Relaxed structures from a DFT study of Ge on Si's site next to Mg on Si's site in Si3N4 (P63/m)

They can include metastable forms, forms that only their symmetry keeps from distorting, and reference structures, such as a clean host or a free molecule. Many lattices were held, and may come from another functional. Learned potentials proposed many of the starting structures, and made any amorphous part.

A supercell with the defect (1 Ge, 1 Mg, 48 N and 34 Si atoms, charge -1, net moment 1 μB), relaxed in r2SCAN:
84
Lattice="3.8027 -6.5865 -5.8122 3.8027 6.5865 -5.8122 7.6055 0 5.8122" pbc="T T T"
N 9.978 -0.221 -9.453
N 6.582 2.207 -9.434
N 6.327 -2.091 -9.246
Si 5.425 -1.525 -7.994
Si 10.033 -1.161 -7.999
Si 7.385 2.689 -7.992
Si 7.771 -2.688 -6.551
N 9.972 -0.147 -6.615
Si 9.817 1.568 -6.558
N 6.193 -1.987 -6.507
Si 5.213 1.126 -6.54
N 6.603 2.169 -6.531
N 5.151 -4.637 -5.091
Si 3.569 -3.915 -5.091
N 11.336 -2.323 -5.093
N 3.796 -2.196 -5.092
N 8.504 -2.198 -5.079
Si 5.39 -1.532 -5.067
Mg 13.156 -1.519 -5.089
Ge 9.973 -1.123 -5.087
N 5.255 0.188 -5.079
N 12.753 0.364 -5.086
N 8.99 1.982 -5.085
Si 7.401 2.674 -5.08
N 4.829 4.373 -5.085
N 7.603 4.391 -5.066
Si 6.203 5.412 -5.09
Si 5.987 -5.081 -3.637
N 7.577 -4.405 -3.634
Si 7.774 -2.691 -3.618
N 6.198 -1.991 -3.607
N 2.416 -0.205 -3.63
N 9.982 -0.146 -3.561
Si 5.21 1.136 -3.637
Si 12.773 1.187 -3.645
Si 9.822 1.569 -3.615
N 3.84 2.156 -3.637
N 6.609 2.168 -3.623
N 11.392 2.248 -3.59
Si 4.043 3.876 -3.594
N 11.402 -2.194 -2.268
N 5.164 -4.596 -2.194
Si 11.198 -3.921 -2.198
N 3.814 -2.188 -2.152
N 8.613 -2.161 -2.189
Si 5.389 -1.518 -2.169
Si 2.439 -1.156 -2.185
Si 10.02 -1.147 -2.168
N 5.21 0.198 -2.183
N 12.828 0.207 -2.185
N 8.976 1.97 -2.161
Si 7.401 2.67 -2.162
Si 9.247 5.074 -2.187
N 4.896 4.342 -2.137
N 7.624 4.394 -2.118
N 10.142 4.515 -0.93
N 10.38 -4.37 -0.751
N 7.587 -4.338 -0.77
Si 11.654 3.877 -0.769
Si 8.965 -5.399 -0.712
Si 7.811 -2.644 -0.729
N 6.228 -1.944 -0.726
N 2.388 -0.218 -0.725
N 10.013 -0.209 -0.719
Si 5.149 1.147 -0.737
Si 2.185 1.5 -0.729
Si 9.848 1.529 -0.726
N 6.584 2.114 -0.735
N 3.771 2.181 -0.744
N 11.449 2.156 -0.711
N 8.621 -2.154 0.719
Si 5.385 -1.502 0.714
Si 10.028 -1.15 0.732
N 5.167 0.214 0.718
N 8.989 1.926 0.73
Si 7.383 2.553 0.725
N 6.236 -1.923 2.131
Si 7.814 -2.64 2.182
Si 5.148 1.138 2.189
Si 9.844 1.525 2.185
N 6.576 2.122 2.182
N 8.702 -2.213 3.601
N 5.181 0.214 3.639
N 8.964 1.935 3.627

A supercell with the defect (1 Ge, 1 Mg, 48 N and 34 Si atoms, charge -1, net moment 1 μB), relaxed in HSE06:
84
Lattice="3.8027 -6.5865 -5.8122 3.8027 6.5865 -5.8122 7.6055 0 5.8122" pbc="T T T"
N 9.982 -0.22 -9.454
N 6.582 2.207 -9.435
N 6.327 -2.098 -9.243
Si 5.424 -1.528 -7.995
Si 10.038 -1.16 -7.999
Si 7.384 2.69 -7.992
Si 7.769 -2.688 -6.552
N 9.975 -0.147 -6.612
Si 9.818 1.57 -6.558
N 6.192 -1.986 -6.508
Si 5.213 1.124 -6.54
N 6.603 2.169 -6.532
N 5.151 -4.635 -5.09
Si 3.568 -3.914 -5.091
N 11.325 -2.321 -5.095
N 3.795 -2.196 -5.092
N 8.501 -2.194 -5.08
Si 5.388 -1.534 -5.067
Mg 13.158 -1.522 -5.089
Ge 9.959 -1.116 -5.088
N 5.254 0.187 -5.078
N 12.758 0.365 -5.086
N 8.989 1.982 -5.085
Si 7.4 2.676 -5.081
N 4.83 4.375 -5.084
N 7.603 4.391 -5.067
Si 6.205 5.413 -5.09
Si 5.987 -5.08 -3.637
N 7.577 -4.406 -3.634
Si 7.773 -2.693 -3.618
N 6.198 -1.991 -3.608
N 2.415 -0.202 -3.631
N 9.979 -0.146 -3.565
Si 5.211 1.135 -3.636
Si 12.773 1.188 -3.644
Si 9.822 1.571 -3.613
N 3.842 2.155 -3.636
N 6.609 2.169 -3.624
N 11.392 2.248 -3.588
Si 4.047 3.875 -3.592
N 11.401 -2.193 -2.278
N 5.164 -4.596 -2.193
Si 11.198 -3.918 -2.198
N 3.814 -2.187 -2.152
N 8.614 -2.161 -2.19
Si 5.39 -1.52 -2.169
Si 2.44 -1.154 -2.186
Si 10.022 -1.146 -2.169
N 5.211 0.197 -2.181
N 12.828 0.206 -2.185
N 8.975 1.97 -2.16
Si 7.4 2.673 -2.163
Si 9.246 5.07 -2.188
N 4.896 4.347 -2.136
N 7.624 4.394 -2.11
N 10.142 4.508 -0.932
N 10.381 -4.369 -0.753
N 7.588 -4.337 -0.771
Si 11.656 3.875 -0.769
Si 8.966 -5.398 -0.713
Si 7.813 -2.644 -0.728
N 6.228 -1.946 -0.727
N 2.389 -0.217 -0.725
N 10.012 -0.208 -0.721
Si 5.147 1.146 -0.736
Si 2.184 1.502 -0.728
Si 9.849 1.531 -0.726
N 6.582 2.116 -0.736
N 3.771 2.182 -0.744
N 11.45 2.154 -0.709
N 8.622 -2.154 0.72
Si 5.385 -1.505 0.713
Si 10.029 -1.148 0.731
N 5.171 0.213 0.719
N 8.989 1.928 0.73
Si 7.38 2.544 0.725
N 6.234 -1.928 2.131
Si 7.815 -2.641 2.183
Si 5.148 1.135 2.19
Si 9.846 1.529 2.187
N 6.574 2.124 2.182
N 8.704 -2.212 3.602
N 5.183 0.212 3.641
N 8.964 1.937 3.628

A supercell with the defect (1 Ge, 1 Mg, 48 N and 34 Si atoms, charge -1, net moment 1 μB), relaxed in PBEsol:
84
Lattice="3.8027 -6.5865 -5.8122 3.8027 6.5865 -5.8122 7.6055 0 5.8122" pbc="T T T"
N 9.979 -0.204 -9.454
N 6.565 2.202 -9.435
N 6.333 -2.116 -9.243
Si 5.428 -1.541 -7.99
Si 10.044 -1.144 -7.999
Si 7.366 2.692 -7.992
N 9.972 -0.135 -6.612
Si 9.808 1.581 -6.557
Si 7.79 -2.686 -6.549
N 6.201 -2 -6.506
Si 5.206 1.11 -6.539
N 6.589 2.166 -6.531
N 5.141 -4.622 -5.091
Si 3.55 -3.914 -5.091
N 11.346 -2.315 -5.093
N 3.794 -2.196 -5.09
N 8.522 -2.186 -5.08
Si 5.396 -1.551 -5.064
Mg 13.157 -1.546 -5.088
Ge 10.007 -1.122 -5.088
N 5.254 0.171 -5.079
N 12.74 0.338 -5.086
N 8.981 1.996 -5.086
Si 7.385 2.677 -5.08
N 4.843 4.377 -5.086
N 7.602 4.392 -5.066
Si 6.212 5.428 -5.09
Si 5.981 -5.062 -3.637
N 7.578 -4.404 -3.636
Si 7.796 -2.691 -3.62
N 6.208 -2.006 -3.606
N 2.42 -0.187 -3.629
N 9.984 -0.134 -3.565
Si 5.204 1.12 -3.637
Si 12.76 1.171 -3.644
Si 9.813 1.581 -3.615
N 3.843 2.153 -3.641
N 6.594 2.165 -3.624
N 11.392 2.247 -3.585
Si 4.065 3.87 -3.594
N 11.4 -2.193 -2.252
N 5.154 -4.582 -2.194
Si 11.179 -3.92 -2.199
N 8.628 -2.158 -2.189
Si 5.398 -1.535 -2.168
Si 2.45 -1.138 -2.185
Si 10.028 -1.13 -2.168
N 5.206 0.183 -2.182
N 12.825 0.191 -2.186
N 8.964 1.981 -2.162
Si 7.381 2.674 -2.161
Si 9.251 5.06 -2.191
N 3.814 -2.187 -2.149
N 4.915 4.342 -2.139
N 7.624 4.397 -2.135
N 10.147 4.491 -0.931
N 10.363 -4.376 -0.751
N 7.587 -4.34 -0.772
Si 11.675 3.872 -0.769
Si 8.954 -5.416 -0.712
Si 7.829 -2.648 -0.728
N 6.239 -1.956 -0.725
N 2.392 -0.202 -0.725
N 10.017 -0.191 -0.719
Si 5.141 1.136 -0.737
Si 2.178 1.52 -0.729
Si 9.839 1.55 -0.725
N 6.571 2.111 -0.734
N 3.772 2.184 -0.748
N 11.452 2.153 -0.709
N 8.636 -2.152 0.72
Si 5.391 -1.515 0.712
Si 10.036 -1.134 0.733
N 5.159 0.2 0.717
N 8.978 1.939 0.73
Si 7.369 2.581 0.726
N 6.246 -1.931 2.13
Si 7.829 -2.642 2.183
Si 5.141 1.125 2.187
Si 9.836 1.547 2.184
N 6.561 2.12 2.182
N 8.72 -2.212 3.601
N 5.175 0.199 3.64
N 8.952 1.946 3.628

A supercell with the defect (1 Ge, 1 Mg, 48 N and 34 Si atoms, charge -1, net moment 1 μB), relaxed in RPBE:
84
Lattice="3.8027 -6.5865 -5.8122 3.8027 6.5865 -5.8122 7.6055 0 5.8122" pbc="T T T"
N 9.973 -0.207 -9.455
N 6.57 2.198 -9.435
N 6.335 -2.107 -9.244
Si 5.429 -1.538 -7.992
Si 10.041 -1.146 -8
Si 7.368 2.691 -7.993
Si 7.786 -2.686 -6.551
N 9.966 -0.133 -6.617
Si 9.809 1.582 -6.558
N 6.2 -1.996 -6.507
Si 5.209 1.111 -6.54
N 6.594 2.163 -6.531
N 5.14 -4.629 -5.092
Si 3.553 -3.916 -5.091
N 11.348 -2.319 -5.093
N 3.794 -2.197 -5.092
N 8.515 -2.187 -5.08
Si 5.396 -1.547 -5.065
Mg 13.163 -1.542 -5.088
Ge 10.001 -1.118 -5.088
N 5.26 0.174 -5.079
N 12.742 0.339 -5.086
N 8.981 1.992 -5.085
Si 7.388 2.675 -5.08
N 4.837 4.38 -5.086
N 7.602 4.392 -5.063
Si 6.208 5.425 -5.091
Si 5.98 -5.066 -3.638
N 7.577 -4.405 -3.636
Si 7.791 -2.691 -3.619
N 6.207 -2.002 -3.606
N 2.416 -0.19 -3.629
N 9.98 -0.133 -3.56
Si 5.207 1.122 -3.637
Si 12.762 1.172 -3.646
Si 9.814 1.581 -3.614
N 3.843 2.153 -3.641
N 6.6 2.162 -3.623
N 11.392 2.248 -3.587
Si 4.062 3.872 -3.594
N 11.4 -2.193 -2.261
N 5.153 -4.586 -2.195
Si 11.182 -3.922 -2.199
N 8.624 -2.155 -2.189
Si 5.397 -1.532 -2.168
Si 2.448 -1.141 -2.185
Si 10.025 -1.132 -2.167
N 5.21 0.185 -2.183
N 12.829 0.193 -2.187
N 8.965 1.978 -2.16
Si 7.384 2.673 -2.161
Si 9.253 5.065 -2.189
N 3.814 -2.187 -2.149
N 4.913 4.341 -2.138
N 7.625 4.398 -2.127
N 10.15 4.503 -0.93
N 10.367 -4.378 -0.751
N 7.587 -4.338 -0.771
Si 11.671 3.874 -0.77
Si 8.955 -5.413 -0.711
Si 7.826 -2.644 -0.728
N 6.239 -1.949 -0.725
N 2.386 -0.205 -0.725
N 10.014 -0.194 -0.718
Si 5.141 1.137 -0.737
Si 2.178 1.515 -0.729
Si 9.841 1.546 -0.725
N 6.575 2.106 -0.734
N 3.771 2.183 -0.747
N 11.452 2.153 -0.709
N 8.632 -2.148 0.72
Si 5.39 -1.512 0.713
Si 10.035 -1.136 0.733
N 5.161 0.203 0.718
N 8.979 1.935 0.73
Si 7.371 2.57 0.726
N 6.247 -1.924 2.13
Si 7.827 -2.64 2.182
Si 5.141 1.126 2.188
Si 9.838 1.543 2.185
N 6.565 2.115 2.182
N 8.718 -2.211 3.601
N 5.177 0.202 3.641
N 8.952 1.94 3.627
